First-principles data

According to PBEsol, rhombohedral CoNiSi3V [#160] (under uniaxial strain of +0.75% in the [1-100] direction) has a mean atomic volume of 12.9 Å³/atom.

According to r2SCAN, tetragonal KSbSe2 [#127] has a density of states within about 0.2 eV of the Fermi energy of 0.677 states/eV per atom.

According to PBEsol, orthorhombic KNbS3 [#38] (under uniaxial strain of -3.6% in the [001] direction) has a mean atomic volume of 22.6 Å³/atom.

At the PET-OMAD-S (machine-learned potential) level, Ag2NiAu [P4/mmm] (at 3 GPa) shows a mean atomic volume of 14.8 Å³/atom.